Computed values

GeH4 adsorbed at a hydroxylated β-Ga2O3(010) surface with 5.8 singly coordinated and 5.8 bridging OH per nm², coverage 0.73 per nm², intact
functional: r²SCAN+rVV10
shortest non-bonded adsorbate H to surface Ga distance: 2.47 angstrom
largest change in Ge-H bond length on adsorption: 0.012 angstrom